* Rb2TaOCl5 (space group I4mm): r2SCAN+rVV10 Rb-site Vzz -2.20 ×10²¹ V/m², EFG asymmetry parameter η at the Rb site 0.63, Rb quadrupolar coupling magnitude 7.09 MHz, highest ν_NQR(Rb) 3.77 MHz, Ta-site Vzz -35.3 ×10²¹ V/m², EFG asymmetry parameter η at the Ta site 0.00
* Rb2SrMgBi2 (space group Pmc21): r2SCAN+rVV10 Sr-site Vzz 2.12 ×10²¹ V/m², EFG asymmetry parameter η at the Sr site 0.13, Sr quadrupolar coupling magnitude 15.7 MHz, highest ν_NQR(Sr) 2.61 MHz, Mg-site Vzz -0.67 ×10²¹ V/m², EFG asymmetry parameter η at the Mg site 0.85
* Pr3InO (space group Pm-3m): r2SCAN meta-GGA In-site Vzz 0.00 ×10²¹ V/m², O-site Vzz 0.00 ×10²¹ V/m²
* ZrRh2Ir (space group P4/mmm): r2SCAN meta-GGA Zr-site Vzz 1.61 ×10²¹ V/m², EFG asymmetry parameter η at the Zr site 0.00, Zr quadrupolar coupling magnitude 6.86 MHz, highest ν_NQR(Zr) 2.06 MHz, Rh-site Vzz -3.87 ×10²¹ V/m², EFG asymmetry parameter η at the Rh site 0.27